Simulation summary

Within RPBE+D3, BiAs3Sb4Se6Te6 (space group No. 6) (remark: doubtful: it includes the strain energy of another functional's geometry) is found to have a mixing enthalpy with respect to Cm Bi2Sb2Se3Te3 and Cm As2Sb2Se3Te3 of 14.00 meV per atom.
Bi3AsSb4Se6Te6 (space group No. 6) was studied in RPBE+D3 (remark: doubtful: it includes the strain energy of another functional's geometry), where its mixing enthalpy with respect to Cm Bi2Sb2Se3Te3 and Cm As2Sb2Se3Te3 equals 9.203 meV per atom.